DD-r²SCAN predicts that a Na dopant on a Ga site in zinc blende GaAs (total magnetic moment 1 μB for q = -1 and 0 μB for q = -2) (remark: from an extrapolated curve; such barriers missed their lab check, and real ones can be far lower) has a hole capture barrier Eb (classical, CCD, initial charge state q = -2) of 0.17 eV and a hole capture barrier from Marcus theory (initial charge state -2) of 0.10 eV.
r2SCAN predicts that the H–Si complex (Hᵢ–Si_{Al}) in alpha-Al₂O₃ (R3̄c) (total magnetic moment 0 μB for q = 0 and 1 μB for q = -1) (remark: from an extrapolated curve; such barriers missed their lab check, and real ones can be far lower) has a ΔEb for electron capture, q = 0 (classical, from potential energy curves along the configuration coordinate) of 0.01 eV, a ΔEb for e⁻ capture (Marcus), initial charge state 0 of 0.00 eV and a hole capture barrier from Marcus theory (initial charge state -1) of 2.20 eV.
HSE06 gives Tc on Zn's site in wurtzite ZnO (P63mc) (net spin 3 μB at charge +2 and 4 μB at charge +1, in a metastable form at charge +2) (remark: such barriers missed their lab check, and real ones can be far lower) a hole capture barrier Eb (classical, CCD, initial charge state q = +1) of 0.17 eV.
HISS gives a Pd dopant on an Al site in wurtzite AlN (P6₃mc) (total magnetic moment 2 μB for q = +1 and 3 μB for q = 0) (remark: such barriers missed their lab check, and real ones can be far lower) a hole capture barrier Eb (classical, CCD, initial charge state q = 0) of 0.21 eV and a hole capture barrier from Marcus theory (initial charge state 0) of 0.15 eV.
HISS gives a Zn dopant on a Ga site in monoclinic Ga₂O₃ (Ga site, CN = 4 (O), d_avg = 1.84 Å, M = 1 μB (q = 0), 0 μB (q = -1), metastable at q = -1) (remark: the host also self-traps holes; from an extrapolated curve; such barriers missed their lab check, and real ones can be far lower) a hole capture barrier Eb (classical, CCD, initial charge state q = -1) of 0.02 eV.
HSE06 gives Hf on In's site next to W on In's site in InGaZnO4 (P2/m) (with its cations ordered, on the In site with 6 O neighbours at a mean 2.19 Å and the In site with 6 O neighbours at a mean 2.19 Å, net spin 1 μB at charge +3 and 2 μB at charge +2, in a metastable form at charge +2) (remark: the pair isn't bound at some charges; such barriers missed their lab check, and real ones can be far lower) a ΔEb for electron capture, q = +3 (classical, from potential energy curves along the configuration coordinate) of 0.08 eV and a hole capture barrier Eb (classical, CCD, initial charge state q = +2) of 1.10 eV.
r2SCAN gives N on C's site next to O on C's site in 4H-SiC (P63mc) (on the hexagonal site of C and the quasi-cubic site of C, net spin 1 μB at charge 0 and 0 μB at charge -1, in a metastable form at charge -1) (remark: one charge is never the lowest (negative U); one charge would lose its carrier to a band; such barriers missed their lab check, and real ones can be far lower) a ΔEb for electron capture, q = 0 (classical, from potential energy curves along the configuration coordinate) of 0.22 eV.
HSE06 predicts that the Lu–Lu complex (Lu_{Hf}–Lu_{Hf}) in baddeleyite-type HfO₂ (total magnetic moment 1 μB for q = +1 and 0 μB for q = 0) (remark: the host also self-traps holes; from an extrapolated curve; such barriers missed their lab check, and real ones can be far lower) has a hole capture barrier Eb (classical, CCD, initial charge state q = 0) of 0.08 eV and a hole capture barrier from Marcus theory (initial charge state 0) of 0.09 eV.